Simulation summary

## substrate-free (0001) slab of 4 cation planes cut from hexagonal La$_2$O$_3$ (space group P-3m1), indexed on a 3.9 × 3.9 × 6.1 Å cell, 2×2 cell, with 1 H2O taken up on each face per 53 Å² cell
HSE06 on r2SCAN+rVV10 geometries results
remark: not checked against measurements; it may have no barrier to the lower form; only metastable
energy with respect to hexagonal bulk (P-3m1) and isolated H$_2$O molecules at 0 K: 198.0 meV per cation